Simulation summary

rhombohedral Ba1 Li4 Se3 in R3̄m, temperature: 300, bands: hse06, carriers: holes, doping: 19; strained cells' stresses (r2SCAN+rVV10); longitudinal modulus, as AMSET was given it 70 GPa
trigonal Al4 Mg1 N10 Ti5 in P3m1; r²SCAN; energy of formation -1.69 eV per atom
Ta9Os8AuSn3Sb6 in P31m; r²SCAN; volume 20.0 Å³ per atom
monoclinic Ge2 In10 Sn1 Te19 Tl2 in C2, temperature: 300; Boltzmann equation in r2SCAN+rVV10; mean width of the phonons, as a share of their frequency, in r2SCAN with dispersion forces at 300 K 11.4 %